We ran PBEsol on HSE06 geometries on an N vacancy (charge +3; 4.0 Å into the amorphous Si3N4 from the interface at the N face (000-1) of Al0.25Ga0.75N; nearest its centre are Si at 1.7 Å, N at 1.7 Å and N at 2.1 Å) in a stack of Al0.25Ga0.75N capped with Si3N4 on its polar surfaces (remark: atoms' shifts narrowly missed their lab check; one small model of the interface) and found that its change in initial-state N 1s binding energy caused by the defect at one atom 2.6 Å from its centre is 1.58 eV, its change in initial-state N 1s binding energy caused by the defect at one atom 2.9 Å from its centre is 1.72 eV, its initial-state contribution to the defect-induced N 1s binding-energy shift ΔEB of an individual atom 3.0 Å from the defect center (algebraically lower of 2 distinct shifts at that distance) is 1.01 eV, its defect-induced N 1s core-level binding energy shift (initial-state approximation, single atom at 3.0 Å from the defect centre, higher-valued of 2 groups there) is 1.79 eV, its change in initial-state Si 2p binding energy caused by the defect at one atom 3.0 Å from its centre is 1.54 eV and its initial-state contribution to the defect-induced N 1s binding-energy shift ΔEB of an individual atom 3.1 Å from the defect center (algebraically lower of 2 distinct shifts at that distance) is 0.70 eV.

We ran PBEsol on HSE06 geometries on an N vacancy (charge +3; 3.4 Å into the GaN from the interface; nearest its centre are Ga at 2.4 Å, Ga at 2.4 Å and Ga at 2.4 Å) in a stack of SiO2/GaN(1-100) interface (remark: atoms' shifts narrowly missed their lab check; one small model of the interface) and found that its initial-state contribution to the defect-induced N 1s binding-energy shift ΔEB of an individual atom 3.3 Å from the defect center (algebraically lower of 2 distinct shifts at that distance) is 1.30 eV, its defect-induced N 1s core-level binding energy shift (initial-state approximation, mean of 2 atoms at 3.3 Å from the defect centre, higher-valued of 2 groups there) is 1.44 eV and its change in initial-state N 1s binding energy caused by the defect at one atom 3.4 Å from its centre is 1.40 eV.

When interstitial N (in the electrode's outer plane; nearest its centre are N at 0.0 Å, N at 1.4 Å and Ti at 2.0 Å) in a stack of MIM structure with a monoclinic HfO2(010) dielectric, TiN(001) electrodes and 7.5 × 10¹⁴ cm⁻² of excess O is calculated with PBEsol on r²SCAN geometries (remark: atoms' shifts narrowly missed their lab check; one small model of the interface; includes a wider rearrangement of the stack), the change in initial-state N 1s binding energy caused by the defect at one atom 1.4 Å from its centre is 0.74 eV, the initial-state contribution to the defect-induced Ti 2p binding-energy shift ΔEB of an individual atom 2.0 Å from the defect center (algebraically lower of 2 distinct shifts at that distance) is -0.35 eV, the defect-induced Ti 2p core-level binding energy shift (initial-state approximation, single atom at 2.0 Å from the defect centre, higher-valued of 2 groups there) is -0.12 eV, the change in initial-state Ti 2p binding energy caused by the defect at one atom 2.2 Å from its centre is -0.36 eV, the change in initial-state N 1s binding energy caused by the defect at one atom 2.5 Å from its centre is -0.10 eV and the change in initial-state Ti 2p binding energy caused by the defect at one atom 2.7 Å from its centre is -0.43 eV.